First-principles data

- diamond cubic Si [Fd-3m], In on Si's site next to interstitial Co, charge 0, spin 1, about C3v symmetry, nucleus: Si with 4 Si at 2.35 to 2.36 Å, 4.51 Å from the atom with the most spin, mean of 3 alike: PBEsol on HSE06 geometries (remark: the isotropic part lacks core polarization) isotropic ²⁹Si hyperfine coupling a -1.46 MHz, axial ²⁹Si hyperfine coupling b (A∥ = a + 2b) -0.53 MHz
- β-SiC, Cu incorporated on the Si sublattice (Cu$_{\mathrm{Si}}$), 3C polytype, charge +1, spin 1, about C3v symmetry, nucleus: Si with 4 C at 1.88 to 1.89 Å, 3.06 Å from the atom with the most spin, mean of 3 alike: DFT-HSE06 (remark: the isotropic part lacks core polarization) isotropic ²⁹Si hyperfine coupling a 9.11 MHz, axial ²⁹Si hyperfine coupling b (A∥ = a + 2b) 0.18 MHz